Formula & System & Method & Remark & ¹⁷O C_Q [MHz] & η (EFG) \\
\hline
amorphous InGaZnO4 (cooled at 3 K/ps) & O atom (bonded to 2 In, 1 Ga and 1 Zn; to 2 In and 1 Ga without the defect; 2.10 Å from the defect) at an O vacancy holding two H (charge 0; as two H on metals; the missing O was bonded to 2 In and 1 Zn; nearest metals In at 2.0 Å, In at 2.1 Å, Zn at 2.2 Å, Ga at 2.9 Å and Zn at 3.3 Å) & r2SCAN & such values missed their lab check; a learned potential made the glass & 2.05 & 0.31 \\